Within LC-ωPBE, a Ge dangling bond with three Ge back-bonds in the near-interface region of Ge(001) covered by SiO₂ (0.7 Å into the Ge from interface 1, total charge 0, reaction: Ge• + HF → Ge-F + H) (remark: one path at one site in one model; the released atom ends up bonded, not free; an end point may not be fully relaxed; not checked against measurements) is found to have a ΔE_IS vs. DB⁰ + HF(g) of -0.06 eV, an E_TS relative to neutral DB + HF(g) of 1.84 eV, an energy of the final state with respect to the neutral dangling bond plus free HF of 0.34 eV and a reaction energy for infinitely separated reactants and products of 1.14 eV. an undercoordinated C atom with three Si neighbours near the interface of 4H-SiC/SiO₂ on the polar faces of the 4H-SiC (0.8 Å into the 4H-SiC from interface 2, the C face, (000-1), of 4H-SiC against SiO2, total charge 0, reaction: C• + HF → C-F + H) was studied in HISS (remark: one path at one site in one model; not checked against measurements), where its ΔE_IS vs. DB⁰ + HF(g) equals -0.19 eV, its E_TS relative to neutral DB + HF(g) equals 3.42 eV, its energy of the final state with respect to the neutral dangling bond plus free HF equals 2.43 eV and its reaction energy for infinitely separated reactants and products equals 2.39 eV. a Si•(Si₂Ge) dangling bond near the SiO₂/Si₀.₅Ge₀.₅(001) interface with the Si₀.₅Ge₀.₅ held to the Si in-plane lattice (0.8 Å into the Si0.5Ge0.5 from interface 2, total charge 0, reaction: Si• + HF → Si-F + H) was studied in RPBE (remark: one path at one site in one model; the released atom ends up bonded, not free; not checked against measurements), where its ΔE_IS vs. DB⁰ + HF(g) equals 0.41 eV, its E_TS relative to neutral DB + HF(g) equals 1.49 eV, its energy of the final state with respect to the neutral dangling bond plus free HF equals -0.41 eV and its reaction energy for infinitely separated reactants and products equals 0.73 eV. Within r2SCAN+rVV10, a trivalent silicon defect (neighbors: 2 Ge + 1 Si) near the interface of Si-lattice-matched strained Si₀.₇₅Ge₀.₂₅(001) with a HfO₂-on-SiO₂ dielectric (0.6 Å into the Si0.75Ge0.25 from interface 4, the lower (001) face of Si0.75Ge0.25 against SiO2, total charge 0, reaction: Si• + HF → Si-F + H) (remark: one path at one site in one model; the released atom ends up bonded, not free; not checked against measurements) is found to have a ΔE_IS vs. DB⁰ + HF(g) of -0.37 eV, an energy of the final state with respect to the neutral dangling bond plus free HF of -0.47 eV and a reaction energy for infinitely separated reactants and products of 0.39 eV. a Ge dangling bond with three Ge back-bonds in the near-interface region of Ge(001) covered by GeO₂ (0.9 Å into the Ge from interface 1, total charge 0, reaction: Ge• + HF → Ge-F + H) was studied in LC-ωPBE (remark: one path at one site in one model; not checked against measurements), where its ΔE_IS vs. DB⁰ + HF(g) equals -0.14 eV, its energy of the final state with respect to the neutral dangling bond plus free HF equals 1.41 eV and its reaction energy for infinitely separated reactants and products equals 1.32 eV. Within r2SCAN+rVV10, a Si dangling bond (backed by three Si, a centre of the Pb family) near the interface of SiO₂/Si(110) (0.7 Å into the Si from interface 2, total charge 0, reaction: Si• + HF → Si-F + H) (remark: one path at one site in one model; the released atom ends up bonded, not free; an end point may not be fully relaxed; the path dips below its start; not checked against measurements) is found to have a ΔE_IS vs. DB⁰ + HF(g) of 0.11 eV. Within RPBE, a Si dangling bond (backed by three Si) near the interface of Si2N2O on Si(001) (1.0 Å into the Si from interface 2, total charge 0, reaction: Si• + HF → Si-F + H) (remark: one path at one site in one model; the released atom ends up bonded, not free; not checked against measurements) is found to have a ΔE_IS vs. DB⁰ + HF(g) of 0.89 eV, an energy of the final state with respect to the neutral dangling bond plus free HF of 0.48 eV and a reaction energy for infinitely separated reactants and products of 0.96 eV. a Si•(Si₂O) dangling bond near the SiO₂/Si₀.₇₅Ge₀.₂₅(001) interface with the Si₀.₇₅Ge₀.₂₅ held to the Si in-plane lattice (0.7 Å into the Si0.75Ge0.25 from interface 2, total charge 0, reaction: Si• + HF → Si-F + H) was studied in HSE06 (remark: one path at one site in one model; the released atom ends up bonded, not free; not checked against measurements), where its ΔE_IS vs. DB⁰ + HF(g) equals 0.43 eV, its E_TS relative to neutral DB + HF(g) equals 1.31 eV, its energy of the final state with respect to the neutral dangling bond plus free HF equals -0.28 eV and its reaction energy for infinitely separated reactants and products equals 0.32 eV. a Ga DB (As_2O back-bonded) near Al₂O₃/GaAs(001) with Ga termination (0.5 Å into the GaAs from interface 2, the lower cation-terminated (001) face of GaAs against Al2O3, total charge 0, reaction: Ga• + HF → Ga-F + H) was studied in LC-ωPBE (remark: one path at one site in one model; the released atom ends up bonded, not free; not checked against measurements), where its ΔE_IS vs. DB⁰ + HF(g) equals 0.19 eV, its E_TS relative to neutral DB + HF(g) equals 0.31 eV, its energy of the final state with respect to the neutral dangling bond plus free HF equals -0.88 eV and its reaction energy for infinitely separated reactants and products equals 0.22 eV.